interfacial gallium impurity on germanium lattice sites, PtGe2(100) on Ge(001), areal density 1.55 × 10¹⁴ cm⁻² | r2SCAN meta-GGA (remark: the contact is strongly strained; an idealized interface; this method failed its lab check) | impurity energy at the interface relative to the Ge interior -0.59 eV | impurity segregation energy (interface minus bulk PtGe2) -0.16 eV | impurity energy in bulk PtGe2 relative to bulk germanium -0.43 eV
crystalline Zr3HfC4/a-HfSiO4, with 2 interfacial O atoms per nm² | r2SCAN meta-GGA (remark: a learned potential made the glass; this method failed its lab check) | effective work function of the metal on the dielectric 3.834 eV
trigonal BaMg2Sb2(0001)/monoclinic Y2S3(10-1) heterointerface | r²SCAN+rVV10 with HSE06 band edges | valence band offset of the film with respect to the substrate 1.62 eV | conduction band offset of the film with respect to the substrate 0.44 eV
Co(0001) on Ca-ended CaTiO3(010) (orthorhombic perovskite structure) | r²SCAN+rVV10 with HSE06 band edges | electron Schottky barrier 0.96 eV